DFT results

| Formula | Symmetry | Method | Remark | top zone-centre optical mode [cm^-1] |
|---|---|---|---|---|
| TiFeCoPt | P4mm | PET-OMat-S (machine-learned potential) | without LO-TO splitting | 250 |